Computed values

Task: estimate the PBEsol result for monoclinic Ge2 N8 Si3 Sn1 [C2/m].
Answer: minimum optical phonon frequency ω_min at the Γ point (imaginary modes negative) 118.3 cm^-1